{"compound": "HfPtAuCu", "space_group": "I-4m2", "method": "PET-MAD-S 1.6 (machine-learned potential)", "incompressibility [GPa]": 172}